{"formula": "tetragonal BaTiO3(110) with a CuScO2(11-22) overlayer, lattice match 2", "xc": "r²SCAN+rVV10", "interface separation energy [J/m^2]": 1.74, "shortest distance across the interface [Å]": 1.88, "interface dipole Δ [eV]": 1.12}